Simulation summary

[RPBE] (010)-oriented orthorhombic PSe2Tb3 surface (Immm) (remark: on (010), next to P and Tb, at a higher saddle than the lowest, with the bond at 1.61 Å): N2 dissociation TS energy (RPBE) = 2.874 eV
[DFT-HSE06] K3SbSeS3 (R3c): theoretical band-gap energy = 3.18 eV